Computed values

## Ir-Cu-Al compound IrCuAl₂ (P4mm, no. 99)
PET-OMat-S (machine-learned potential) results
elastic stiffness constant C11: 102.2 GPa
elastic stiffness constant C12: 187.7 GPa
elastic stiffness constant C13: 119.0 GPa
elastic stiffness constant C33: 289.6 GPa
elastic stiffness constant C44: 97.57 GPa

## barium strontium lead oxide (BaSr₂Pb₃O₉) (P4/mmm, no. 123)
DFT (PBE) results
V/N: 16 Å³ per atom

## lanthanum iron germanide (LaFeGe) (P6̄2m, no. 189)
SevenNet-0 (machine-learned potential) results
remark: without LO-TO splitting
ω_max(Γ): 290 cm⁻¹

## SnSi7C8 (R3m)
DFT (PBE) results
remark: doubtful: the gap is so narrow that the bands may be inverted
directionally averaged hole effective mass (harmonic mean): 0.615 m_e